First-principles data

r2SCAN meta-GGA run on strontium magnesium iridium oxide Sr3MgIr2O9 (#164) finished: states at the Fermi level per eV per atom of its element (Sr 4d) = 0.020, states at the Fermi level per eV per atom of its element (Ir 5d) = 0.57, states at the Fermi level per eV per atom of its element (O 2p) = 0.12
r2SCAN meta-GGA run on Mg-Rh-Au compound Mg6RhAu2 (#164) finished: states at the Fermi level per eV per atom of its element (Rh 4d) = 0.60, states at the Fermi level per eV per atom of its element (Au 5d) = 0.060
r²SCAN+rVV10 run on SbTeSe4 (#10) finished: states at the Fermi level per eV per atom of its element (Sb 5s) = 0.39, states at the Fermi level per eV per atom of its element (Sb 5p) = 0.031, states at the Fermi level per eV per atom of its element (Te 5s) = 0.033, states at the Fermi level per eV per atom of its element (Te 5p) = 0.066, states at the Fermi level per eV per atom of its element (Se 4p) = 0.43
r2SCAN meta-GGA run on Pd-Cu-Zn compound PdCu3Zn (#12) finished: states at the Fermi level per eV per atom of its element (Pd 4d) = 0.19, states at the Fermi level per eV per atom of its element (Cu 3d) = 0.10, states at the Fermi level per eV per atom of its element (Zn 3d) = 0.009
r2SCAN meta-GGA run on HfPd6Bi (P4/mmm) finished: states at the Fermi level per eV per atom of its element (Hf 5d) = 0.38, states at the Fermi level per eV per atom of its element (Pd 4d) = 0.20, states at the Fermi level per eV per atom of its element (Bi 6s) = 0.021, states at the Fermi level per eV per atom of its element (Bi 6p) = 0.92
r²SCAN+rVV10 run on CrGeOS (Amm2) finished: states at the Fermi level per eV per atom of its element (Cr 3d) = 1.13, states at the Fermi level per eV per atom of its element (Ge 4s) = 0.062, states at the Fermi level per eV per atom of its element (Ge 4p) = 0.22, states at the Fermi level per eV per atom of its element (O 2p) = 0.11, states at the Fermi level per eV per atom of its element (S 3p) = 0.40
r2SCAN meta-GGA run on La-Pd compound LaPd5 (#191) finished: states at the Fermi level per eV per atom of its element (La 5d) = 0.22, states at the Fermi level per eV per atom of its element (La 4f) = 0.036, states at the Fermi level per eV per atom of its element (Pd 4d) = 1.03
r2SCAN meta-GGA run on Zr-Ti-In compound Zr6TiIn5 (#10) finished: states at the Fermi level per eV per atom of its element (Zr 4d) = 0.99, states at the Fermi level per eV per atom of its element (Ti 3d) = 0.85, states at the Fermi level per eV per atom of its element (In 5s) = 0.015, states at the Fermi level per eV per atom of its element (In 5p) = 0.23
r2SCAN meta-GGA run on ordered In0.2Ga0.6Al0.2 (#12) finished: states at the Fermi level per eV per atom of its element (In 5s) = 0.10, states at the Fermi level per eV per atom of its element (In 5p) = 0.26, states at the Fermi level per eV per atom of its element (Ga 4s) = 0.087, states at the Fermi level per eV per atom of its element (Ga 4p) = 0.21, states at the Fermi level per eV per atom of its element (Al 3p) = 0.20
r2SCAN meta-GGA run on ordered NbW0.2Mo0.8 (#123) finished: states at the Fermi level per eV per atom of its element (Nb 4d) = 0.39, states at the Fermi level per eV per atom of its element (W 5d) = 0.50, states at the Fermi level per eV per atom of its element (Mo 4d) = 0.52
r2SCAN meta-GGA run on Ca-Y-Co compound CaY3Co (#221) finished: states at the Fermi level per eV per atom of its element (Ca 3d) = 0.89, states at the Fermi level per eV per atom of its element (Y 4d) = 1.28, states at the Fermi level per eV per atom of its element (Co 3d) = 0.46
r2SCAN meta-GGA run on manganese cobalt gallium carbide Mn2CoGaC (#123) finished: states at the Fermi level per eV per atom of its element (Mn 3d) = 0.42, states at the Fermi level per eV per atom of its element (Co 3d) = 0.78, states at the Fermi level per eV per atom of its element (Ga 4s) = 0.058, states at the Fermi level per eV per atom of its element (Ga 4p) = 0.16, states at the Fermi level per eV per atom of its element (C 2p) = 0.24
r2SCAN meta-GGA run on Ca-Zn-Ga compound Ca2ZnGa (#38) finished: states at the Fermi level per eV per atom of its element (Ca 3d) = 0.49, states at the Fermi level per eV per atom of its element (Zn 3d) = 0.007, states at the Fermi level per eV per atom of its element (Ga 4s) = 0.015, states at the Fermi level per eV per atom of its element (Ga 4p) = 0.78
r2SCAN meta-GGA run on Sr-Cu-Al compound SrCu6Al6 (#71) finished: states at the Fermi level per eV per atom of its element (Sr 4d) = 0.57, states at the Fermi level per eV per atom of its element (Cu 3d) = 0.097, states at the Fermi level per eV per atom of its element (Al 3p) = 0.28
r2SCAN meta-GGA run on Li-Mg-Ag compound LiMg2Ag (#225) finished: states at the Fermi level per eV per atom of its element (Ag 4d) = 0.025
r²SCAN+rVV10 run on lanthanum yttrium telluride La3Y4Te8 (#12) finished: states at the Fermi level per eV per atom of its element (La 5d) = 0.76, states at the Fermi level per eV per atom of its element (La 4f) = 0.19, states at the Fermi level per eV per atom of its element (Y 4d) = 0.90, states at the Fermi level per eV per atom of its element (Te 5s) = 0.004, states at the Fermi level per eV per atom of its element (Te 5p) = 0.071
r2SCAN meta-GGA run on Y-Hf-Ni compound YHf2Ni9 (#166) finished: states at the Fermi level per eV per atom of its element (Y 4d) = 0.33, states at the Fermi level per eV per atom of its element (Hf 5d) = 0.42, states at the Fermi level per eV per atom of its element (Ni 3d) = 0.77
r2SCAN meta-GGA run on La-Sc-Cu-Sn compound LaScCu2Sn2 (#164) finished: states at the Fermi level per eV per atom of its element (La 5d) = 0.65, states at the Fermi level per eV per atom of its element (La 4f) = 0.040, states at the Fermi level per eV per atom of its element (Sc 3d) = 0.68, states at the Fermi level per eV per atom of its element (Cu 3d) = 0.089, states at the Fermi level per eV per atom of its element (Sn 5s) = 0.007, states at the Fermi level per eV per atom of its element (Sn 5p) = 0.17
r2SCAN meta-GGA run on Ba2ScPt4Sn3 (P-4m2) finished: states at the Fermi level per eV per atom of its element (Ba 5d) = 0.49, states at the Fermi level per eV per atom of its element (Sc 3d) = 0.64, states at the Fermi level per eV per atom of its element (Pt 5d) = 0.23, states at the Fermi level per eV per atom of its element (Sn 5s) = 0.038, states at the Fermi level per eV per atom of its element (Sn 5p) = 0.53
r2SCAN meta-GGA run on yttrium copper silver silicide YCuAgSi2 (#119) finished: states at the Fermi level per eV per atom of its element (Y 4d) = 0.36, states at the Fermi level per eV per atom of its element (Cu 3d) = 0.067, states at the Fermi level per eV per atom of its element (Ag 4d) = 0.047, states at the Fermi level per eV per atom of its element (Si 3p) = 0.19
r2SCAN meta-GGA run on Sc8SiTe4Se3 (R-3m) finished: states at the Fermi level per eV per atom of its element (Sc 3d) = 0.90, states at the Fermi level per eV per atom of its element (Si 3p) = 0.057, states at the Fermi level per eV per atom of its element (Te 5s) = 0.004, states at the Fermi level per eV per atom of its element (Te 5p) = 0.075, states at the Fermi level per eV per atom of its element (Se 4p) = 0.037
r2SCAN meta-GGA run on Ca-Cu-In compound Ca2Cu4In3 (#64) finished: states at the Fermi level per eV per atom of its element (Ca 3d) = 0.36, states at the Fermi level per eV per atom of its element (Cu 3d) = 0.090, states at the Fermi level per eV per atom of its element (In 5s) = 0.052, states at the Fermi level per eV per atom of its element (In 5p) = 0.54
r2SCAN meta-GGA run on strontium iridium germanide SrIrGe2 (#63) finished: states at the Fermi level per eV per atom of its element (Sr 4d) = 0.36, states at the Fermi level per eV per atom of its element (Ir 5d) = 0.47, states at the Fermi level per eV per atom of its element (Ge 4s) = 0.037, states at the Fermi level per eV per atom of its element (Ge 4p) = 0.37
r²SCAN+rVV10 run on K-In-Bi compound K3In2Bi2 (#71) finished: states at the Fermi level per eV per atom of its element (In 5s) = 0.010, states at the Fermi level per eV per atom of its element (In 5p) = 0.47, states at the Fermi level per eV per atom of its element (Bi 6s) = 0.009, states at the Fermi level per eV per atom of its element (Bi 6p) = 0.22